First-principles data

Sr6Ti2V3O16 (#139) by SCAN => volume 12 Å³ per atom
Ba12PbZn12ZrS28 (#87) by HSEsol => volume 24 Å³ per atom
Ni2GaO2(BO3) (#55) by HSE => largest atom-resolved magnetic moment 1.71 μB, μ0M 0.00 T, energy of the lowest non-ferromagnetic order relative to the ferromagnetic state -4 meV per magnetic atom
Ni3Te (#194) by r²SCAN+rVV10 => shear elastic modulus 32 GPa, Young's modulus (Y) 91 GPa
Zr4Ta9C11 (#2), dilute Cu dopant by r²SCAN => E_sol(Cu) 2.99 eV, dissolution energy of copper at saturation 2.99 eV, volume change per Cu solute atom 7.7 Å^3, enthalpy of solution at saturation relative to that from the pure element 0.00 eV
Li21Pd16H21 (#139) by r²SCAN => magnetization M 0.0 μ_B/atom
silica (SiO2) (#122) by HSE => calculated electronic band gap 7.7 eV [lab value: SiO2 (quartz, P3121): band gap = 9.0 eV (approximate)]
Li2CaO2 (#164) by r²SCAN => crystal density 2.74 g/cm3, energy relative to competing phases 24 meV atom⁻¹, atomisation energy per atom 4.63 eV/atom